{"compound": "gas-phase reaction Sn(NH2)Cl3 + NH3 → Sn(NH2)2Cl2 + HCl", "method": "ωB97X-D3(BJ)", "entropy of activation at 298 K and 1 bar (singlet pathway, from separated reactants) [J/(mol K)]": -155.9, "ZPE(TS) − ΣZPE(isolated reactants) for the singlet path [kJ/mol]": -3.4}
{"compound": "vapor-phase conversion of ZrF4 to Zr(N(CH3)2)F3 by protonolysis with HN(CH3)2 (byproduct HF)", "method": "ωB97X-D3(BJ)", "entropy of activation at 298 K and 1 bar (singlet pathway, from separated reactants) [J/(mol K)]": -134.5, "ZPE(TS) − ΣZPE(isolated reactants) for the singlet path [kJ/mol]": -4.7}
{"compound": "gas-phase reaction SiH(CH3)3 + CH3SH → Si(CH3)3(SCH3) + H2", "method": "ωB97X-D3(BJ)", "entropy of activation at 298 K and 1 bar (singlet pathway, from separated reactants) [J/(mol K)]": -161.0, "ZPE(TS) − ΣZPE(isolated reactants) for the singlet path [kJ/mol]": -4.1}
{"compound": "the gas-phase protolysis SiF(OCH3)3 + CH3OH → Si(OCH3)4 + HF", "method": "ωB97X-D3(BJ)", "entropy of activation at 298 K and 1 bar (singlet pathway, from separated reactants) [J/(mol K)]": -182.8, "ZPE(TS) − ΣZPE(isolated reactants) for the singlet path [kJ/mol]": 1.5}
{"compound": "gas-phase reaction B(CH3)3 + PH3 → CH3B(CH3)PH2 + CH4", "method": "ωB97X-D3(BJ)", "entropy of activation at 298 K and 1 bar (singlet pathway, from separated reactants) [J/(mol K)]": -168.6, "ZPE(TS) − ΣZPE(isolated reactants) for the singlet path [kJ/mol]": 12.1}
{"compound": "gas-phase reaction SiH(OCH3)3 + H2 → SiH2(OCH3)2 + CH3OH", "method": "ωB97X-D3(BJ)", "entropy of activation at 298 K and 1 bar (singlet pathway, from separated reactants) [J/(mol K)]": -130.4, "ZPE(TS) − ΣZPE(isolated reactants) for the singlet path [kJ/mol]": 13.4}
{"compound": "vapor-phase conversion of IrCl3 to Ir((CH3)3CNH)Cl2 by protonolysis with (CH3)3CNH2 (byproduct HCl)", "method": "ωB97X-D3(BJ)", "entropy of activation at 298 K and 1 bar (singlet pathway, from separated reactants) [J/(mol K)]": -198.9, "ZPE(TS) − ΣZPE(isolated reactants) for the singlet path [kJ/mol]": -4.3}
{"compound": "the gas-phase oxygen transfer CoCl2 + N2O → CoOCl2 + N2", "method": "ωB97X-D3(BJ)", "entropy of activation ΔS‡ at 298 K and 1 bar for the quartet path, measured from the separated reactants [J/(mol K)]": -106.7, "ZPE contribution to the activation enthalpy ΔH‡ from separated reactants, quartet path [kJ/mol]": -7.9}
{"compound": "gas-phase protolysis Ni(CH2CHCH2)Cp + (CH3)2NNH2 → Ni(CH3N(CH3)NH)Cp + CH3CHCH2", "method": "ωB97X-D3(BJ)", "entropy of activation at 298 K and 1 bar (singlet pathway, from separated reactants) [J/(mol K)]": -189.4, "ZPE(TS) − ΣZPE(isolated reactants) for the singlet path [kJ/mol]": -8.2}
{"compound": "gas-phase reaction MoH2Cp2 + C6H5OH → MoH2(OC6H5)Cp + CpH", "system": "second reactant: a molecular model of a phenolic hydroxyl; surface modeled: an oxidised carbon mask, or a resist", "method": "ωB97X-D3(BJ)", "entropy of activation at 298 K and 1 bar (singlet pathway, from separated reactants) [J/(mol K)]": -181.0, "ZPE(TS) − ΣZPE(isolated reactants) for the singlet path [kJ/mol]": -9.5}
{"compound": "gas-phase reaction Ga(CH3)2F + HF → Ga(CH3)F2 + CH4", "method": "ωB97X-D3(BJ)", "entropy of activation at 298 K and 1 bar (singlet pathway, from separated reactants) [J/(mol K)]": -142.7, "ZPE(TS) − ΣZPE(isolated reactants) for the singlet path [kJ/mol]": -0.4}